clean, distorted cubic TaN(100) surface, surface Ta atom (bonded to 5 N, and to Cl and Ta of the adsorbate; 0.5 Å below the adsorbate-free surface's top heavy atom; one of 2 alike) beside intact adsorbed TaCl5, coverage = 0.65/nm2 by PBEsol ΔSCF on r²SCAN+rVV10 geometries (remark: its lab check passed, but had no case like this; the thin slab distorts; the surface is metastable, as it has a lower form; the slab is probably too thin, so it may be 0.4 eV off) → E_B(Ta 4f7/2) − E_B(substrate Ta 4f7/2) -0.19 eV